DFT results

Within r2SCAN+rVV10, HfI4 adsorbed on a full inhibitor layer of butanethiol (bound by BuSH → C4H9S* + ½ H2; 6.1 per nm²), less one molecule per cell, on bare tungsten(110) (supercell area of 1.48 nm²) (remark: not checked against measurements; the reference layer relaxed to a lower form) is found to have a molecular adsorption energy (negative if bound) of -0.55 eV.

(cyclopentadienyl)indium adsorbed on a full inhibitor layer of butanethiol (bound by BuSH → C4H9S* + ½ H2; 5.6 per nm²) on pristine TiN(100) (supercell area of 1.78 nm²) was studied in rev-vdW-DF2//r2SCAN+rVV10 (remark: not checked against measurements; the reference layer relaxed to a lower form), where its molecular adsorption energy (negative if bound) equals -0.24 eV.